Computed values

α-cristobalite SiO2(101) with 4.9 single silanols per nm², band of the Si-O stretch of OH bonded to Si (mixed with the motion of the slab's own bonds; bend of OH bonded to Ge; 6 modes per cell) at the reacting site before the step Ge-O-H* + HfCl4 → Ge-O-HfCl3* + HCl (earlier: GeCl4 binds at O-H and loses Cl as HCl, then H2O replaces the grafted group's Cl with OH, releasing HCl (three times)), 1.6 nm² cell by rev-vdW-DF2 (remark: not checked against measurements) => out-of-plane IR intensity per cell 410 km/mol